Simulation summary

* AuCdCs₂O in #2: optB88-vdW electronic DOS in a window of about ±0.4 eV centered on the Fermi energy 0.198 states/eV per atom
* Al₅Ni₃PtTi in #1, neutral V(Ni) (next to 8 Al and 4 Ni), 30-atom supercell: r²SCAN electronic DOS in a window of about ±0.4 eV centered on the Fermi energy 0.456 states/eV per atom
* LaN₃NbZr in #11: r2SCAN+SOC electronic DOS in a window of about ±0.4 eV centered on the Fermi energy 0.321 states/eV per atom
* Pt₉Sc₂Zn in #123, neutral V(Pt) (site 4 of 4), 24-atom supercell: PBEsol electronic DOS in a window of about ±0.4 eV centered on the Fermi energy 0.658 states/eV per atom
* CHf₂InTi in #10, Pb(In), substitution level 1/6: r²SCAN electronic DOS in a window of about ±0.4 eV centered on the Fermi energy 0.604 states/eV per atom
* Nb₂Rh₉Sc in #123, Pt(Rh) (site 4 of 4), with 2.78% platinum: mBEEF electronic DOS in a window of about ±0.4 eV centered on the Fermi energy 0.657 states/eV per atom
* PtGaAl4 in Fddd, neutral Al-on-Ga antisite, 24-atom cell: TASK electronic DOS in a window of about ±0.4 eV centered on the Fermi energy 0.216 states/eV per atom
* tantalum disilicide in #153, Li(Ta), substitution level 1/9: r²SCAN electronic DOS in a window of about ±0.4 eV centered on the Fermi energy 0.259 states/eV per atom
* SbSc₂Te in #166: LDA electronic DOS in a window of about ±0.4 eV centered on the Fermi energy 0.551 states/eV per atom
* As₃MoNb in #12, neutral V(As) (next to 3 Mo and 1 Nb), 30-atom supercell: r²SCAN electronic DOS in a window of about ±0.4 eV centered on the Fermi energy 0.476 states/eV per atom
* Cu3Au-type CrPt₃, Fe(Pt), substitution level 1/24: r²SCAN electronic DOS in a window of about ±0.4 eV centered on the Fermi energy 1.029 states/eV per atom, spin polarisation near the Fermi level 47.87 %, total spin magnetic moment of the cell 29.3 Bohr magnetons, maximum local spin moment 3.563 Bohr magnetons
* Ga₄Mn₃ in #166: LDA electronic DOS in a window of about ±0.4 eV centered on the Fermi energy 0.569 states/eV per atom, spin polarisation near the Fermi level -46.38 %, maximum local spin moment 2.698 Bohr magnetons
* Ca2Ir4Ga3Al in P-4m2: HSE06 electronic DOS in a window of about ±0.4 eV centered on the Fermi energy 0.304 states/eV per atom
* Ag₄Cu in #12, neutral Nᵢ, 30-atom supercell: r²SCAN electronic DOS in a window of about ±0.4 eV centered on the Fermi energy 0.257 states/eV per atom
* ordered Sr₀.₂₅Ca₀.₇₅Ag in #25, neutral V(Sr), 32-atom supercell: r2SCAN+SOC electronic DOS in a window of about ±0.4 eV centered on the Fermi energy 0.522 states/eV per atom
* InIr₄Y₅ in #123, neutral V(Y) (4-fold site), 40-atom supercell: r2SCAN-L electronic DOS in a window of about ±0.4 eV centered on the Fermi energy 0.493 states/eV per atom